At the r2SCAN level, Eu-151 Moessbauer spectrometry of LaEuPd4Si4 [P4/mmm] shows a chemical isomer shift of europium with respect to EuF3 of -7.3 mm/s, a Eu quadrupole interaction eQV_zz of -2.28 mm/s, an electric field gradient V_zz at Eu of -1.81 ×10²¹ V/m² and an EFG asymmetry parameter η at the Eu site of 0.00. According to r2SCAN, Eu-151 Moessbauer spectrometry of Sr3EuN2Cl2 [Cm] has a chemical isomer shift of europium with respect to EuF3 of -8.8 mm/s, a Eu quadrupole interaction eQV_zz of 10.21 mm/s, an electric field gradient V_zz at Eu of 8.13 ×10²¹ V/m² and an EFG asymmetry parameter η at the Eu site of 0.21. According to r²SCAN+rVV10, Eu-151 Moessbauer spectrometry of EuAu3(CN)6·3H2O [P63/mcm] has a chemical isomer shift of europium with respect to EuF3 of -2.4 mm/s. At the r2SCAN level, Eu-151 Moessbauer spectrometry of Eu2AlTiO6 [P21/c] shows a chemical isomer shift of europium with respect to EuF3 of -6.4 mm/s. At the r²SCAN+rVV10 level, Eu-151 Moessbauer spectrometry of NH4Eu(SO4)2 [P21/c] shows a chemical isomer shift of europium with respect to EuF3 of -0.1 mm/s. According to r²SCAN+rVV10, Eu-151 Moessbauer spectrometry of C45H27EuO6 [P1] has a chemical isomer shift of europium with respect to EuF3 of -2.8 mm/s. At the r²SCAN+rVV10 level, Eu-151 Moessbauer spectrometry of Cs2EuAt4 [I4/mmm] shows a chemical isomer shift of europium with respect to EuF3 of -12.9 mm/s, a Eu quadrupole interaction eQV_zz of -3.31 mm/s, an electric field gradient V_zz at Eu of -2.64 ×10²¹ V/m² and an EFG asymmetry parameter η at the Eu site of 0.00. According to r2SCAN, the 151Eu Mössbauer spectrum of BaEuCu2S2F2 [P4mm] has a chemical isomer shift of europium with respect to EuF3 of -13.6 mm/s, a Eu quadrupole interaction eQV_zz of 2.52 mm/s, an electric field gradient V_zz at Eu of 2.00 ×10²¹ V/m² and an EFG asymmetry parameter η at the Eu site of 0.00. According to r2SCAN, Eu-151 Moessbauer spectrometry of EuGd2O4 [Fd-3m] has a chemical isomer shift of europium with respect to EuF3 of -9.8 mm/s, a Eu quadrupole interaction eQV_zz of 0.04 mm/s, an electric field gradient V_zz at Eu of 0.036 ×10²¹ V/m² and an EFG asymmetry parameter η at the Eu site of 0.61. According to r2SCAN, the 151Eu Mössbauer spectrum of EuPd3 [Pm-3m] has a chemical isomer shift of europium with respect to EuF3 of -0.6 mm/s. At the r2SCAN level, Eu-151 Moessbauer spectrometry of EuNpP2 [R-3m] shows a chemical isomer shift of europium with respect to EuF3 of -6.6 mm/s, a Eu quadrupole interaction eQV_zz of -2.63 mm/s, an electric field gradient V_zz at Eu of -2.10 ×10²¹ V/m² and an EFG asymmetry parameter η at the Eu site of 0.00. At the r2SCAN level, the 151Eu Mössbauer spectrum of EuRu4Sb12 [Im-3] shows a chemical isomer shift of europium with respect to EuF3 of -12.3 mm/s and a Eu quadrupole interaction eQV_zz of 0.00 mm/s. At the r2SCAN level, Eu-151 Moessbauer spectrometry of EuRhTeO6 [P-31c] shows a chemical isomer shift of europium with respect to EuF3 of -2.1 mm/s. At the r²SCAN+rVV10 level, Eu-151 Moessbauer spectrometry of RbEuSiS4 [P212121] shows a chemical isomer shift of europium with respect to EuF3 of -3.1 mm/s. At the r2SCAN level, Eu-151 Moessbauer spectrometry of EuBi2O4Cl [P4/mmm] shows a chemical isomer shift of europium with respect to EuF3 of 1.5 mm/s. According to r2SCAN, Eu-151 Moessbauer spectrometry of Eu2CoAl4Ge2 [I4/mmm] has a chemical isomer shift of europium with respect to EuF3 of -7.6 mm/s, a Eu quadrupole interaction eQV_zz of 6.12 mm/s, an electric field gradient V_zz at Eu of 4.87 ×10²¹ V/m² and an EFG asymmetry parameter η at the Eu site of 0.00. According to r2SCAN, Eu-151 Moessbauer spectrometry of Sr2Eu(AsO4)2 [R-3m] has a chemical isomer shift of europium with respect to EuF3 of -15.1 mm/s, a Eu quadrupole interaction eQV_zz of -31.50 mm/s, an electric field gradient V_zz at Eu of -25.1 ×10²¹ V/m² and an EFG asymmetry parameter η at the Eu site of 0.00.